Computed values

DFT-PBEsol gives MgO₃V (Cmcm) a formation energy of -2.61 eV per atom.